Computed values

crystal	functional	remark	harmonic free energy of adsorption at 10 Pa (200 °C) [eV]	harmonic free energy of adsorption at 10 Pa (300 °C) [eV]	harmonic free energy of adsorption at 10 Pa (400 °C) [eV]
CO* on Ru(0001)	r²SCAN+rVV10//rev-vdW-DF2	the same calculation in rev-vdW-DF2 missed its lab check on binding energies	-1.08	-0.85	-0.63
SiH4 adsorbed on Si-terminated hexagonal MoSi2(10-11)	rev-vdW-DF2	this method missed its lab check on binding energies	0.68	0.85	1.02